Relaxed structures from a DFT study of CH3CH2OH adsorbed on Ir(111) precovered with 7.8 CO per nm²

They can include metastable forms and reference structures, such as a clean host or a free molecule. Learned potentials proposed many of the starting structures, and made any amorphous part.

A slab (C10H6Ir96O9), relaxed in rev-vdW-DF2 with the first 64 atoms held:
121
Lattice="10.9144 0 0 -5.4572 9.4522 0 0 0 30" pbc="T T F"
Ir 1.364 0.788 6
Ir 4.093 0.788 6
Ir 6.822 0.788 6
Ir 9.55 0.788 6
Ir 0 3.151 6
Ir 2.729 3.151 6
Ir 5.457 3.151 6
Ir 8.186 3.151 6
Ir -1.364 5.514 6
Ir 1.364 5.514 6
Ir 4.093 5.514 6
Ir 6.822 5.514 6
Ir -2.729 7.877 6
Ir 0 7.877 6
Ir 2.729 7.877 6
Ir 5.457 7.877 6
Ir 0 0 8.228
Ir 2.729 0 8.228
Ir 5.457 0 8.228
Ir 8.186 0 8.228
Ir -1.364 2.363 8.228
Ir 1.364 2.363 8.228
Ir 4.093 2.363 8.228
Ir 6.822 2.363 8.228
Ir -2.729 4.726 8.228
Ir 0 4.726 8.228
Ir 2.729 4.726 8.228
Ir 5.457 4.726 8.228
Ir -4.093 7.089 8.228
Ir -1.364 7.089 8.228
Ir 1.364 7.089 8.228
Ir 4.093 7.089 8.228
Ir 0 1.575 10.456
Ir 2.729 1.575 10.456
Ir 5.457 1.575 10.456
Ir 8.186 1.575 10.456
Ir -1.364 3.938 10.456
Ir 1.364 3.938 10.456
Ir 4.093 3.938 10.456
Ir 6.822 3.938 10.456
Ir -2.729 6.301 10.456
Ir 0 6.301 10.456
Ir 2.729 6.301 10.456
Ir 5.457 6.301 10.456
Ir -4.093 8.665 10.456
Ir -1.364 8.665 10.456
Ir 1.364 8.665 10.456
Ir 4.093 8.665 10.456
Ir 1.364 0.788 12.684
Ir 4.093 0.788 12.684
Ir 6.822 0.788 12.684
Ir 9.55 0.788 12.684
Ir 0 3.151 12.684
Ir 2.729 3.151 12.684
Ir 5.457 3.151 12.684
Ir 8.186 3.151 12.684
Ir -1.364 5.514 12.684
Ir 1.364 5.514 12.684
Ir 4.093 5.514 12.684
Ir 6.822 5.514 12.684
Ir -2.729 7.877 12.684
Ir 0 7.877 12.684
Ir 2.729 7.877 12.684
Ir 5.457 7.877 12.684
Ir 8.202 0 14.877
Ir 1.365 2.335 14.878
Ir -1.356 2.356 14.877
Ir 4.095 2.369 14.883
Ir 6.825 2.375 14.884
Ir -0.013 4.733 14.887
Ir 2.754 4.724 14.887
Ir 8.167 4.737 14.91
Ir -4.091 7.087 14.95
Ir -1.374 7.098 14.943
Ir 1.364 7.081 14.89
Ir 4.12 7.096 14.905
Ir -2.733 9.43 14.908
Ir -0.01 9.448 14.883
Ir 5.468 4.724 14.955
Ir 5.459 9.445 14.953
Ir 2.741 1.576 17.029
Ir 5.477 1.558 17.027
Ir 8.176 1.563 17.03
Ir -1.342 3.934 17.029
Ir 1.367 3.94 17.019
Ir 2.716 6.296 17.035
Ir 1.374 8.667 17.027
Ir 0.06 6.28 17.113
Ir 0.004 1.634 17.301
Ir 4.047 3.893 17.3
Ir 6.853 3.866 17.298
Ir -2.684 6.273 17.267
Ir 5.435 6.288 17.251
Ir -4.073 8.69 17.263
Ir -1.3 8.692 17.301
Ir 4.038 8.68 17.284
C -0.031 2.066 19.092
C 6.948 3.507 19.107
C 3.76 3.626 19.102
C -2.621 6.193 19.109
C 5.269 6.228 19.089
C 3.738 8.828 19.097
C -4.06 8.854 19.102
C -1.044 8.914 19.111
O 0.18 6.058 19.383
H 0.082 5.089 19.5
H 2.26 6.179 19.605
O -0.054 2.382 20.21
O 6.996 3.258 20.237
O 3.559 3.448 20.231
O 5.146 6.185 20.24
C 1.346 6.485 20.154
H 1.295 7.581 20.159
O 3.545 8.945 20.234
O -0.861 9.058 20.247
O -2.607 6.145 20.265
O -4.061 8.967 20.254
H 1.331 4.797 21.514
C 1.298 5.897 21.544
H 0.39 6.218 22.074
H 2.177 6.24 22.109

A slab (C10H6Ir96O9), relaxed in rev-vdW-DF2 with the first 64 atoms held:
121
Lattice="10.9144 0 0 -5.4572 9.4522 0 0 0 30" pbc="T T F"
Ir 1.364 0.788 6
Ir 4.093 0.788 6
Ir 6.822 0.788 6
Ir 9.55 0.788 6
Ir 0 3.151 6
Ir 2.729 3.151 6
Ir 5.457 3.151 6
Ir 8.186 3.151 6
Ir -1.364 5.514 6
Ir 1.364 5.514 6
Ir 4.093 5.514 6
Ir 6.822 5.514 6
Ir -2.729 7.877 6
Ir 0 7.877 6
Ir 2.729 7.877 6
Ir 5.457 7.877 6
Ir 0 0 8.228
Ir 2.729 0 8.228
Ir 5.457 0 8.228
Ir 8.186 0 8.228
Ir -1.364 2.363 8.228
Ir 1.364 2.363 8.228
Ir 4.093 2.363 8.228
Ir 6.822 2.363 8.228
Ir -2.729 4.726 8.228
Ir 0 4.726 8.228
Ir 2.729 4.726 8.228
Ir 5.457 4.726 8.228
Ir -4.093 7.089 8.228
Ir -1.364 7.089 8.228
Ir 1.364 7.089 8.228
Ir 4.093 7.089 8.228
Ir 0 1.575 10.456
Ir 2.729 1.575 10.456
Ir 5.457 1.575 10.456
Ir 8.186 1.575 10.456
Ir -1.364 3.938 10.456
Ir 1.364 3.938 10.456
Ir 4.093 3.938 10.456
Ir 6.822 3.938 10.456
Ir -2.729 6.301 10.456
Ir 0 6.301 10.456
Ir 2.729 6.301 10.456
Ir 5.457 6.301 10.456
Ir -4.093 8.665 10.456
Ir -1.364 8.665 10.456
Ir 1.364 8.665 10.456
Ir 4.093 8.665 10.456
Ir 1.364 0.788 12.684
Ir 4.093 0.788 12.684
Ir 6.822 0.788 12.684
Ir 9.55 0.788 12.684
Ir 0 3.151 12.684
Ir 2.729 3.151 12.684
Ir 5.457 3.151 12.684
Ir 8.186 3.151 12.684
Ir -1.364 5.514 12.684
Ir 1.364 5.514 12.684
Ir 4.093 5.514 12.684
Ir 6.822 5.514 12.684
Ir -2.729 7.877 12.684
Ir 0 7.877 12.684
Ir 2.729 7.877 12.684
Ir 5.457 7.877 12.684
Ir 5.438 0.011 14.907
Ir 1.382 2.345 14.879
Ir -1.353 2.359 14.881
Ir 6.813 2.361 14.882
Ir -2.716 4.726 14.904
Ir -0.016 4.721 14.921
Ir 2.739 4.71 14.886
Ir 5.462 4.721 14.891
Ir -4.078 7.099 14.907
Ir -1.376 7.083 14.947
Ir 1.346 7.085 14.893
Ir 4.113 7.106 14.89
Ir -5.449 9.442 14.902
Ir -2.716 9.45 14.946
Ir 2.729 9.448 14.876
Ir 4.099 2.357 14.96
Ir 0.001 1.571 17.028
Ir 8.199 1.571 17.023
Ir 1.379 3.942 17.04
Ir 6.834 3.926 17.03
Ir 2.731 6.302 17.025
Ir 5.454 6.301 17.034
Ir 1.381 8.647 17.031
Ir 0.051 6.282 17.116
Ir 2.706 1.611 17.275
Ir 5.528 1.582 17.295
Ir -1.339 3.878 17.293
Ir 4.11 3.996 17.302
Ir -2.741 6.255 17.283
Ir -1.322 8.645 17.262
Ir -4.12 8.658 17.265
Ir 4.05 8.659 17.302
C 5.87 1.669 19.107
C 2.531 1.838 19.101
C -1.341 3.441 19.083
C 4.214 4.345 19.108
C -2.902 6.023 19.106
C -4.26 8.646 19.104
C -1.248 8.641 19.102
C 3.749 8.791 19.113
O 0.159 6.133 19.382
H 0.123 5.163 19.51
H 2.225 6.359 19.632
H 1.193 7.724 20.144
O 6.099 1.741 20.24
O 2.423 2.009 20.241
O -1.318 3.147 20.208
O 4.282 4.584 20.241
O -3.009 5.853 20.246
C 1.292 6.632 20.161
O 3.532 8.885 20.248
O -4.349 8.64 20.258
O -1.216 8.654 20.26
H 1.341 4.969 21.55
C 1.246 6.067 21.559
H 0.31 6.343 22.064
H 2.091 6.467 22.138

A slab (C10H6Ir96O9), relaxed in rev-vdW-DF2 with the first 64 atoms held:
121
Lattice="10.9144 0 0 -5.4572 9.4522 0 0 0 30" pbc="T T F"
Ir 1.364 0.788 6
Ir 4.093 0.788 6
Ir 6.822 0.788 6
Ir 9.55 0.788 6
Ir 0 3.151 6
Ir 2.729 3.151 6
Ir 5.457 3.151 6
Ir 8.186 3.151 6
Ir -1.364 5.514 6
Ir 1.364 5.514 6
Ir 4.093 5.514 6
Ir 6.822 5.514 6
Ir -2.729 7.877 6
Ir 0 7.877 6
Ir 2.729 7.877 6
Ir 5.457 7.877 6
Ir 0 0 8.228
Ir 2.729 0 8.228
Ir 5.457 0 8.228
Ir 8.186 0 8.228
Ir -1.364 2.363 8.228
Ir 1.364 2.363 8.228
Ir 4.093 2.363 8.228
Ir 6.822 2.363 8.228
Ir -2.729 4.726 8.228
Ir 0 4.726 8.228
Ir 2.729 4.726 8.228
Ir 5.457 4.726 8.228
Ir -4.093 7.089 8.228
Ir -1.364 7.089 8.228
Ir 1.364 7.089 8.228
Ir 4.093 7.089 8.228
Ir 0 1.575 10.456
Ir 2.729 1.575 10.456
Ir 5.457 1.575 10.456
Ir 8.186 1.575 10.456
Ir -1.364 3.938 10.456
Ir 1.364 3.938 10.456
Ir 4.093 3.938 10.456
Ir 6.822 3.938 10.456
Ir -2.729 6.301 10.456
Ir 0 6.301 10.456
Ir 2.729 6.301 10.456
Ir 5.457 6.301 10.456
Ir -4.093 8.665 10.456
Ir -1.364 8.665 10.456
Ir 1.364 8.665 10.456
Ir 4.093 8.665 10.456
Ir 1.364 0.788 12.684
Ir 4.093 0.788 12.684
Ir 6.822 0.788 12.684
Ir 9.55 0.788 12.684
Ir 0 3.151 12.684
Ir 2.729 3.151 12.684
Ir 5.457 3.151 12.684
Ir 8.186 3.151 12.684
Ir -1.364 5.514 12.684
Ir 1.364 5.514 12.684
Ir 4.093 5.514 12.684
Ir 6.822 5.514 12.684
Ir -2.729 7.877 12.684
Ir 0 7.877 12.684
Ir 2.729 7.877 12.684
Ir 5.457 7.877 12.684
Ir 5.454 0.007 14.887
Ir 8.202 0.006 14.882
Ir 1.367 2.339 14.875
Ir 4.108 2.37 14.904
Ir 6.809 2.364 14.912
Ir 9.546 2.352 14.878
Ir -0.009 4.718 14.876
Ir 2.757 4.723 14.883
Ir 8.168 4.735 14.907
Ir -1.372 7.076 14.91
Ir 1.371 7.083 14.897
Ir 4.124 7.096 14.905
Ir 6.819 7.086 14.946
Ir -2.736 9.441 14.887
Ir 5.468 4.714 14.961
Ir -5.455 9.447 14.957
Ir 2.735 1.571 17.028
Ir 8.188 1.565 17.039
Ir -1.339 3.938 17.024
Ir 1.364 3.941 17.015
Ir 2.713 6.306 17.033
Ir 1.359 8.646 17.039
Ir -1.334 8.658 17.038
Ir 0.051 6.291 17.105
Ir 5.445 6.302 17.246
Ir 5.458 1.516 17.288
Ir 0.007 1.633 17.296
Ir 4.036 3.929 17.298
Ir 6.864 3.901 17.268
Ir -2.659 6.298 17.288
Ir -4.044 8.699 17.282
Ir 4.043 8.683 17.286
C 5.295 1.304 19.111
C -0.022 2.067 19.088
C 7.079 3.685 19.092
C 3.661 3.836 19.101
C -2.537 6.338 19.127
C 5.346 6.289 19.09
C 3.831 8.85 19.109
C -3.872 8.95 19.105
H 0.275 4.864 19.329
O 0.182 5.838 19.393
H 2.185 6.328 19.779
H 0.821 8.397 19.837
O -0.038 2.383 20.206
O 7.215 3.535 20.232
O 3.398 3.773 20.229
O 5.278 6.279 20.246
O -3.766 9.137 20.242
O 5.16 1.182 20.255
C 1.209 6.345 20.303
O -2.501 6.381 20.282
O 3.721 8.993 20.253
C 0.818 7.734 20.717
H 1.257 5.645 21.151
H -0.186 7.75 21.162
H 1.538 8.134 21.441

A slab (C8Ir96O8), relaxed in rev-vdW-DF2 with the first 64 atoms held:
112
Lattice="10.9144 0 0 -5.4572 9.4522 0 0 0 30" pbc="T T F"
Ir 1.364 0.788 6
Ir 4.093 0.788 6
Ir 6.822 0.788 6
Ir 9.55 0.788 6
Ir 0 3.151 6
Ir 2.729 3.151 6
Ir 5.457 3.151 6
Ir 8.186 3.151 6
Ir -1.364 5.514 6
Ir 1.364 5.514 6
Ir 4.093 5.514 6
Ir 6.822 5.514 6
Ir -2.729 7.877 6
Ir 0 7.877 6
Ir 2.729 7.877 6
Ir 5.457 7.877 6
Ir 0 0 8.228
Ir 2.729 0 8.228
Ir 5.457 0 8.228
Ir 8.186 0 8.228
Ir -1.364 2.363 8.228
Ir 1.364 2.363 8.228
Ir 4.093 2.363 8.228
Ir 6.822 2.363 8.228
Ir -2.729 4.726 8.228
Ir 0 4.726 8.228
Ir 2.729 4.726 8.228
Ir 5.457 4.726 8.228
Ir -4.093 7.089 8.228
Ir -1.364 7.089 8.228
Ir 1.364 7.089 8.228
Ir 4.093 7.089 8.228
Ir 0 1.575 10.456
Ir 2.729 1.575 10.456
Ir 5.457 1.575 10.456
Ir 8.186 1.575 10.456
Ir -1.364 3.938 10.456
Ir 1.364 3.938 10.456
Ir 4.093 3.938 10.456
Ir 6.822 3.938 10.456
Ir -2.729 6.301 10.456
Ir 0 6.301 10.456
Ir 2.729 6.301 10.456
Ir 5.457 6.301 10.456
Ir -4.093 8.665 10.456
Ir -1.364 8.665 10.456
Ir 1.364 8.665 10.456
Ir 4.093 8.665 10.456
Ir 1.364 0.788 12.684
Ir 4.093 0.788 12.684
Ir 6.822 0.788 12.684
Ir 9.55 0.788 12.684
Ir 0 3.151 12.684
Ir 2.729 3.151 12.684
Ir 5.457 3.151 12.684
Ir 8.186 3.151 12.684
Ir -1.364 5.514 12.684
Ir 1.364 5.514 12.684
Ir 4.093 5.514 12.684
Ir 6.822 5.514 12.684
Ir -2.729 7.877 12.684
Ir 0 7.877 12.684
Ir 2.729 7.877 12.684
Ir 5.457 7.877 12.684
Ir 5.442 0.013 14.908
Ir 8.189 -0.001 14.882
Ir 1.384 2.345 14.89
Ir -1.354 2.36 14.89
Ir 6.815 2.36 14.886
Ir -2.715 4.724 14.907
Ir -0.013 4.717 14.901
Ir 2.743 4.709 14.887
Ir 5.464 4.723 14.895
Ir -4.08 7.1 14.91
Ir -1.386 7.088 14.921
Ir 1.353 7.088 14.88
Ir 4.112 7.104 14.892
Ir -5.45 9.442 14.908
Ir 4.1 2.356 14.959
Ir -2.712 9.446 14.955
Ir -0.001 1.572 17.035
Ir 8.205 1.577 17.032
Ir 6.84 3.922 17.035
Ir 1.373 3.958 17.047
Ir 2.712 6.303 17.032
Ir 5.452 6.301 17.037
Ir 1.379 8.632 17.033
Ir 0.042 6.28 17.05
Ir 2.709 1.607 17.27
Ir 5.529 1.58 17.29
Ir -1.322 3.893 17.298
Ir 4.106 3.998 17.294
Ir -2.735 6.254 17.274
Ir -1.314 8.63 17.262
Ir -4.118 8.659 17.267
Ir 4.046 8.654 17.303
C 5.848 1.665 19.11
C 2.611 1.781 19.11
C -1.143 3.62 19.117
C 4.187 4.365 19.106
C -2.917 6.012 19.099
C -1.105 8.487 19.095
C -4.246 8.648 19.109
C 3.707 8.689 19.12
O 6.06 1.741 20.244
O -1.01 3.422 20.248
O 4.252 4.61 20.234
O -3.044 5.837 20.234
O -0.979 8.393 20.24
O 3.462 8.716 20.249
O 2.564 1.902 20.258
O -4.325 8.643 20.262
